When rhombohedral InScO3 in R3c is calculated with DFT (PBEsol), the bulk modulus B is 175 GPa.